DFT results

With optB88-vdW, we obtain for HgIn2Se2Te2 (space group P2, no. 3) a CBM effective mass of 0.07 m_e.

Calculations on Mg6CdZnS8 (space group P4/mmm) with TASK yield a CBM effective mass of 0.22 m_e.

Calculations on AuCs3I2 (space group I4/mmm, no. 139) with N12 yield a CBM effective mass of 0.58 m_e.

With r2SCAN+D3(BJ)-ATM, we obtain for As3B6PSb2 (space group P1, no. 1) a CBM effective mass of 0.29 m_e.

Calculations on Cd2HgSTe2 (space group Imm2, no. 44) with r2SCAN yield a CBM effective mass of 0.06 m_e.

Calculations on Al2As3Ga2Sb (space group Fmm2, no. 42) with r2SCAN yield a CBM effective mass of 0.15 m_e.

With r2SCAN, we obtain for CsLiMgS2 (space group C2/m, no. 12) a CBM effective mass of 0.38 m_e.

Calculations on K2Li2SnTe4 (space group C222, no. 21) with HLE17 yield a CBM effective mass of 0.51 m_e.